{"formula": "hydroxylated monoclinic HfO2(-111), with 2.3 terminal OH and 2.3 bridging OH per nm²", "case": "surface Hf atom (bonded to 6 O, and to C of the adsorbate; 1.5 Å below the adsorbate-free surface's top heavy atom) beside intact adsorbed 1,3-dimethylimidazol-2-ylidene, coverage 0.76 per nm²", "xc": "HSE06 ΔSCF on r2SCAN+rVV10 geometries", "remark": "its lab check passed, but had no case like this; less sure for a transition metal in a compound", "ΔBE(Hf 4f7/2) vs. the substrate peak [eV]": 0.12}
{"formula": "α-cristobalite SiO2(101) with 4.9 single silanols per nm²", "case": "Hf atom (in C6H15HfN2; bonded to 2 N and C, and to 2 O of the surface) of the adsorbed product of the step O-Hf(NEtMe)3* → O-Hf(NEtMe)(NMeCHMe)* + HNEtMe (earlier: Hf(NEtMe)4 binds at O-H and loses NEtMe as HNEtMe), coverage 0.61 per nm²", "xc": "HSE06 ΔSCF on r2SCAN+rVV10 geometries", "remark": "not checked against measurements; the product may have lower forms; less sure for a transition metal in a compound", "Hf 4f7/2 binding energy shift relative to Hf bonded to 4 N in gas-phase Hf(NEtMe)4 [eV]": 0.70}